Calculated properties

Formula & Symmetry & System & Theory & Remark & Result \\
\hline
ZrPd7 & Fm-3m & at 3 GPa & LAK & - & cell volume per atom 16.4 Å^3/atom \\
CuAgPS₄ & I-4 & (001) biaxial strain, ε = +1.5% & DFT-PBEsol & - & calculated bandgap energy 0.00 eV \\
rubidium potassium cadmium oxide (RbKCdO₂) & I4mm & +3% biaxial strain in (001), no Poisson relaxation & r²SCANh & - & calculated direct band gap 2.729 eV; median photon energy of the optical transitions 7.011 eV \\
yttrium gold oxide (YAuO₂) & P6₃/mmc & -3% axial strain in the [11-20] direction & DFT-PBEsol & - & electron effective mass m* 0.46 m_e \\
mercury tungsten oxide (HgWO₄) & Cmcm & - & hybrid DFT (HSE06) & - & calculated bandgap energy 2.42 eV \\
NaBaHgBi intermetallic & F-43m & - & vdW-DF-C09 & doubtful: it includes the strain energy of another functional's geometry & E_f -0.66 eV atom⁻¹ \\
HfCr₄In₃ intermetallic & P4/mmm & - & DFT-PBEsol & - & calculated bandgap energy 0.00 eV \\
Co₂NiIr₂Al₅ intermetallic & P-1 & - & hybrid DFT (HSE06) & - & calculated bandgap energy 0.00 eV \\